Mg2CdZnO4 (P3m1), (11-20) surface, 8.3 Å film by HSE => calculated electronic band gap 2.90 eV
AuNi2PtSc4 (R-3m), (11-20) surface, 11.4 Å thick by MVS => calculated electronic band gap 0.00 eV
MoW2Nb (F-43m), (1 1 0) surface, 4.5 Å thick by HSE12 => calculated electronic band gap 0.00 eV
GaZnPdCa (R3m), (11-20) surface, 8.7 Å thick by HSE => calculated electronic band gap 0.00 eV